Task: estimate the PBEsol result for Co2NiCu (No. 11).
Answer: DOS near E_F (about ±0.2 eV) 1.034 states/eV per atom, near-E_F spin polarization -67.49 % and maximum local spin moment 1.654 μ_B

Q: What does PBEsol give for KCd2Hg2As3 (No. 166)?
A: The formation energy per atom is -0.1 eV/atom.

Q: What does MACE-MPA-0 (machine-learned potential) give for body-centered cubic Ag3PO4 (uniaxially strained by -0.8% along [001])?
A: The energy difference ΔE with respect to the unstrained lattice is 0.130 meV/atom and the uniaxial stress (+ tensile, − compressive) is -0.366 GPa.

Task: estimate the PBEsol+DMFT result for TaCoGe (P-43m).
Answer: largest screened d-shell local moment in the paramagnetic phase 0.059 μ_B, maximum short-time (τ = 0) d-shell moment 1.426 μ_B and mass enhancement factor 1.096

Q: What does HSE06 give for AuAgCu6In4 (P3m1)?
A: The calculated bandgap is 0.0 eV.

Q: What does EAM (force field) give for Pt7Ni (No. 225)?
A: The shear modulus (VRH average) is 73.69 GPa, the aggregate Young's modulus Y (VRH) is 203.3 GPa, the elastic stiffness c11 is 349.9 GPa, the elastic stiffness c12 is 247.6 GPa, the elastic stiffness c44 is 94.15 GPa and the ν (Hill average) is 0.380.

Task: estimate the MS2 result for SnGe2STe2 (No. 164).
Answer: volume 25 Å³/atom

Task: estimate the WC result for Zr4MoN5 (No. 166) (remark: doubtful: it includes the strain energy of another functional's geometry).
Answer: formation energy per atom -1.8 eV/atom